Simulation summary

- orthorhombic ZnSi2N2(100) surface [Cmc21]: r²SCAN (remark: may be polar) surface energy 1.29 J/m2
- trigonal SnGe2(01-12) surface [P-3m1]: r²SCAN surface energy 0.92 J/m2
- trigonal Sb8Te(01-13) surface [P-3m1]: r2SCAN+D4 surface energy 0.38 J/m2
- monoclinic Bi8PdO8Br12(021) surface [C2/m]: r2SCAN+rVV10 surface energy 0.42 J/m2
- hexagonal Th2BeGa2Si3(0001) surface [P63/mmc]: r²SCAN surface energy 0.43 J/m2
- RaTiO3 [P63/mmc], (11-20) surface: r2SCAN+rVV10 surface energy 1.39 J/m2
- hexagonal LiNbSeS(10-10) surface [P63mc]: r2SCAN+rVV10 surface energy 1.32 J/m2
- KTaO3 [Pm-3m], (310) surface: r²SCAN surface energy 1.11 J/m2
- zinc blende InSb(311) surface: r2SCAN+rVV10 surface energy 0.64 J/m2
- Nb3O4N2 [I4/mcm], (100) surface: r²SCAN (remark: perhaps lowered by a distortion) surface energy 0.45 J/m2
- trigonal InSb2Se3S3(0001) surface [P-3m1]: r2SCAN+rVV10 surface energy 0.15 J/m2
- triclinic La4Sc4PS10Cl(111) surface [P1]: r²SCAN surface energy 0.76 J/m2
- trigonal Ga2S3(0001) surface [P321]: r2SCAN+rVV10 surface energy 0.11 J/m2
- orthorhombic Pd3B2(001) surface [Pbcn]: r²SCAN surface energy 1.26 J/m2
- cubic NaNO3(210) surface [P4332]: r2SCAN+rVV10 surface energy 0.19 J/m2
- TiCoGe [F-43m], (210) surface: r²SCAN surface energy 1.83 J/m2